Calculated properties

orthorhombic CoRu (011) in Pmma, #51 | DFT-r2SCAN | surface energy per unit area 2.41 J m⁻²
orthorhombic Na2HoMoO4(AsO4) in Ibca, #73 | DFT-r2SCAN | calculated density 4.36 g/cm³ | decomposition energy ΔE_d (compound minus competing phases) 34 meV/atom
PrCd3P3 in P63/mmc | DFT-r2SCAN | heat of formation -0.63 eV per atom
monoclinic Zr2V2C3 in C2/m, #12 | revTPSS | heat of formation -0.80 eV per atom
Ni3B in Pnma, (001) surface, no spin | DFT-r2SCAN | work function 5.06 eV
Pd3S4 in R-3m | vdW-DF-cx | net magnetization 0.00 Bohr magnetons per atom
cubic K3SbTe3 (211) in P2_13, #198 | r2SCAN+rVV10 (remark: perhaps lowered by a distortion) | surface energy per unit area 0.33 J m⁻²
hexagonal Nb4SiC3 (10-10) in P6_3/mmc, #194 | the study of adsorption in HSE06 (starting from r2SCAN's structures) | energy of oxygen adsorption with the Heyd–Scuseria–Ernzerhof (HSE06) functional -1.107 eV
corundum-type dititanium trioxide | r2SCAN+rVV10 | heat of formation -3.22 eV per atom; vs experiment: formation enthalpy -1518 kJ/mol, or -3.147 eV/atom (298 K)
rhombohedral perovskite potassium metaniobate | the study of doping limits (r2SCAN, against HSE06's band edges) | E_pin(p-type) − E_VBM 1.15 eV | n-type pinning energy below the CBM -0.94 eV
CNSOF5 in P-1 | r2SCAN+rVV10 | net magnetization 0.00 Bohr magnetons per atom
GaTe in R-3m | vdW-DF3-opt2 | heat of formation -0.31 eV per atom; vs experiment: GaTe (C2/m): formation enthalpy -78.8 kJ/mol (298 K, calorimetry)
rhombohedral Tb2Rh3Ge in R-3m, #166 | DFT-r2SCAN (remark: 4f levels left out) | calculated band-gap energy 0.00 eV
tetragonal Zr2TaC3 in I4/mmm, #139, C_{i} center | DFT-r2SCAN | binding energy (BE) of one additional C atom -3.46 eV | lattice volume expansion due to a single carbon interstitial 12.3 Å³ | net spin moment change of the simulation cell after inserting one carbon atom 0.00 Bohr magnetons
K2AuSb in Cmcm | r2SCAN+rVV10 | incompressibility 21 GPa
monoclinic Y6GaSe4S (131) in C2/m, #12 | r2SCAN+rVV10 | work function 2.82 eV
hexagonal YAg2Zn3 (0001) in P6/mmm, #191 | DFT-r2SCAN | r2SCAN energy change on adsorption of CH4 without dissociation -0.09 eV
orthorhombic Zn3TeS2 (100) in Imm2, #44 | DFT-r2SCAN (remark: on (100), next to S and Zn) | E_a(H2(g) dissociative adsorption, r2SCAN) 1.085 eV | ΔE‡_diss(H2*, r²SCAN) 1.14 eV | TS energy for H2 bond scission calculated with the r2SCAN meta-GGA 1.09 eV | r2SCAN energy of H2 fragments coadsorbed on neighboring sites 0.85 eV
tetragonal Cu4Au3Al (113) in P4/mmm, #123 | DFT-r2SCAN | work function 4.84 eV
BaZr(PO4)2 in P-3m1 | DFT-HSE06 | calculated band-gap energy 5.66 eV
orthorhombic AuHgZn2As2Br2 in Pmma, #51, V_{Br}× center, Br-rich conditions | DFT-r2SCAN | E_f 1.52 eV
MnIr2 in Cm | DFT-r2SCAN | max. atomic moment 3.70 Bohr magnetons | net magnetization 0.00 T | absolute value of the spin polarization at E_F 0.00 % | ferromagnetic stabilization energy relative to the lowest competing magnetic order -328 meV per magnetic atom
tetragonal Zr6C2N in P4_2/mnm, #136 | r2SCAN+rVV10 | calculated density 6.46 g/cm³ | decomposition energy ΔE_d (compound minus competing phases) 54 meV/atom | cohesive energy (E_coh) 7.18 eV per atom | density of states at the Fermi level 0.65 per eV per atom
monoclinic Hf2Cr2C3 in C2/m, #12, spin polarisation off | DFT-r2SCAN | heat of formation -0.55 eV per atom